First-principles data

Crystal; Case; Theory; Remark; Shortest bond from adsorbate Cl to surface Zr [angstrom]; Shortest bond from adsorbate Ti to surface F [angstrom]; Maximum change in Ti–Cl bond length upon adsorption [angstrom]
fluorinated m-ZrO2(-111) (18.0 F/nm²) with adsorbed TiCl4; adsorbed as the whole molecule, 0.75 per square nanometre; r2SCAN+rVV10; "partly dissociated, with a bond stretched by over 18%; the surface is metastable, as it has a lower form; a bond of the surface opens"; 2.48; 2.06; 0.551